First-principles data

uncovered (0001) face of ruthenium, C atom (in C14H17Ru; bonded to 3 C and Ru; C-C 1.43 to 1.50 Å, C-Ru 2.17 Å) of the adsorbed product of the step Ru(EtCp)2 → C14H17Ru* + H* (Ru(EtCp)2 dissociates at a C-H bond of an ethyl's CH3), coverage 0.99 per nm² by r²SCAN ΔSCF on r²SCAN+rVV10 geometries (remark: not checked against measurements; the product may have lower forms; the hole is probably overscreened in this small cell; a charge-transfer final state, so the main line may lie higher) → core-level C 1s binding-energy shift (relative to C bonded to 3 C and Ru in gaseous Ru(EtCp)2, after adding the adsorbate-free surface's work function) 0.59 eV, final-state (screening) part of the C 1s shift (relative to C bonded to 3 C and Ru in gaseous Ru(EtCp)2, after adding the adsorbate-free surface's work function) -1.62 eV
the gas-phase ion-pair formation e⁻ + C6H5Br → Ph⁺ + Br⁻ + e⁻, parent molecule: bromobenzene by r²SCAN-D4//ωB97X-D3(BJ) (remark: not checked against measurements) → E_th (thermochemical, 0 K) 8.29 eV
LaCu2Si2 [I4/mmm, No. 139], r2SCAN structure by HSE → ballistic conductance per unit area across the (001) plane 0.503 ×10¹⁵ S/m², ballistic conductance per unit area across the (100) plane 0.482 ×10¹⁵ S/m², ballistic conductance per unit area across the (110) plane 0.454 ×10¹⁵ S/m², ballistic conductance per unit area across the (101) plane 0.489 ×10¹⁵ S/m², ballistic conductance per unit area across the (111) plane 0.465 ×10¹⁵ S/m²
InAl7N8 [Cm, No. 8], antimony substituting for aluminum (SbAl), an ordered alloy, on the 2a site with 4 N neighbours at a mean 1.91 Å, with the pure elements as reservoirs by HSE (remark: not checked against measurements) → E_form (E_F at midgap) 5.56 eV, q minimizing the formation energy E_f(q) at E_F = E_g/2 above the VBM 2 e, formation energy (charge +2, Fermi level at VBM) 1.01 eV, formation energy (charge +1, Fermi level at VBM) 3.77 eV, formation energy (charge 0, Fermi level at VBM) 6.60 eV, formation energy (charge -1, Fermi level at VBM) 11.03 eV